- K2BaUTe4 [P2/m]: hybrid DFT (HSE06) theoretical least direct gap 1.89 eV